Simulation summary

Calculations on a PbSnSeTe(11-20) slab (No. 160) (6.6-Å-thick slab) with PET-OMAD-S (machine-learned potential) yield a surface energy per unit area of 0.5 J/m².
Calculations on a Ti6GaAl5(001) slab (No. 12) (17.8-Å-thick slab) with GGA-PBEsol yield a surface energy per unit area of 1.8 J/m².